Compound & Case & Functional & Remark & Result \\
\hline
a free-standing (001) film of 6 cation layers cut from antipolar orthorhombic (Pbca) Hf0.5Zr0.5O2 & indexed on a 10.0 × 5.2 × 5.1 Å cell, Hf and Zr in alternate planes, bare, doped with 1 Sr for Hf and 1 O vacancy per 53 Å² cell, dopants in the outermost cation layer & r2SCAN on r2SCAN+rVV10 geometries & not checked against measurements & doping reaction energy (reactant: rock-salt SrO, by-product: monoclinic HfO2) -1.299 eV per Sr; change in vacuum-level discontinuity on dopant incorporation (surface near the dopants minus remote surface) -0.70 eV \\
a free-standing (111) film of 6 cation layers cut from polar orthorhombic (Pca21) ZrO2 & polar axis c, with 1 × (OH⁻ added on the positive face and H⁺ added on the negative face), doped with 1 Sr for Zr and 1 O vacancy per 46 Å² cell, dopants in the outermost cation layer at the polarization's positive face & LDA on r2SCAN+rVV10 geometries & not checked against measurements; includes a lasting rearrangement of the host & doping reaction energy (reactant: rock-salt SrO, by-product: monoclinic ZrO2) -1.791 eV per Sr \\